{"formula": "MoIrNi", "sg": "P21/m", "xc": "SevenNet-l3i5 (machine-learned potential)", "remark": "doubtful: it relaxed to a cell whose proportions differ from the given one's by over 8%", "compression modulus [GPa]": 273}
{"formula": "pyrite-type PtP2", "sg": "Pa-3", "xc": "r2SCAN", "compression modulus [GPa]": 192}
{"formula": "TaPt", "sg": "Pmma", "xc": "optB88-vdW", "compression modulus [GPa]": 249}
{"formula": "Al4GaP5", "sg": "I-4", "xc": "PBEsol", "compression modulus [GPa]": 86}
{"formula": "VIr3Ga2", "sg": "P4/mmm", "case": "at 5 GPa", "xc": "PBEsol", "compression modulus [GPa]": 284}
{"formula": "MgBeZn2O4", "sg": "I-42m", "xc": "PBEsol", "compression modulus [GPa]": 153}
{"formula": "BaMgAsO4F", "sg": "C2/c", "xc": "SevenNet-0 (machine-learned potential)", "compression modulus [GPa]": 75}
{"formula": "Ti2Mn2Pt2AlGe", "sg": "P-4m2", "xc": "PET-OMat-S (machine-learned potential)", "compression modulus [GPa]": 176}
{"formula": "CdZn4S2Se3", "sg": "Imm2", "xc": "PBEsol", "compression modulus [GPa]": 67}
{"formula": "CaTe2O5", "sg": "C2/c", "xc": "MACE-MPA-0+D3(BJ) (machine-learned potential)", "compression modulus [GPa]": 45}
{"formula": "Ca2YS3", "sg": "P-3m1", "xc": "MACE-MPA-0 (machine-learned potential)", "compression modulus [GPa]": 66}
{"formula": "2H-NbSe2", "xc": "r2SCAN+D3(BJ)", "remark": "doubtful: a label or description may not fit the structure that was computed", "compression modulus [GPa]": 46, "experiment": "bulk modulus = 41 GPa"}
{"formula": "LiBa2AgP2", "sg": "P-6m2", "xc": "PBEsol", "compression modulus [GPa]": 51}
{"formula": "Sr3Bi2Se4Te2", "sg": "R-3m", "case": "on the lattice of Sr3Bi2S4Te2", "xc": "rVV10", "compression modulus [GPa]": 58}
{"formula": "In4Al2SbAs5", "sg": "P3m1", "xc": "GAM", "compression modulus [GPa]": 42}
{"formula": "TaNb4Mo5", "sg": "P4/mmm", "xc": "PET-OMat-S (machine-learned potential)", "compression modulus [GPa]": 213}
{"formula": "V5Ni", "sg": "P63/mmc", "xc": "MACE-MPA-0 (machine-learned potential)", "compression modulus [GPa]": 134}
{"formula": "MgCu2I4", "sg": "I-42m", "xc": "r2SCAN", "compression modulus [GPa]": 22}
{"formula": "Hf4AuCu2Ga", "sg": "R-3m", "xc": "MACE-MPA-0 (machine-learned potential)", "compression modulus [GPa]": 123}
{"formula": "SrPtP6", "sg": "C2/m", "xc": "vdW-DF", "compression modulus [GPa]": 47}
{"formula": "Ta2NbSiC4", "sg": "P3m1", "xc": "r2SCAN", "compression modulus [GPa]": 213}
{"formula": "Ag3Cu3Ga2", "sg": "Pmmm", "case": "on the lattice of Pd3Cu3Ga2", "xc": "PBEsol", "compression modulus [GPa]": 190}
{"formula": "Cr2Pd3Ir3", "sg": "Fmmm", "xc": "PBEsol", "compression modulus [GPa]": 270}
{"formula": "Ag2ZnAlTe4", "sg": "Aem2", "xc": "PET-OMat-S (machine-learned potential)", "compression modulus [GPa]": 41}